compound	case	method	remark	desorption energy of the gaseous product [eV]
amorphous SiO2 surface with 4.1 fluorine atoms per square nanometer	etch step (*O)SiF3 + CH3F(g) → *OCH3 + SiF4(g) (CH3F breaking the last Si-O back bond; once the site has reacted with 1 HF), at the silicon atom originally bound to fluorine at 1.56, 1.57 and 1.57 Å and to oxygen at 1.61 Å, with the 1.61 Å bond being cleaved, 1.45 nm² slab model	RPBE//r2SCAN+rVV10	not checked against measurements; a better way to the gas may need less; one patch of a glass that a learned potential made; one site of one small amorphous model; the surface is metastable, as it has a lower form	-0.18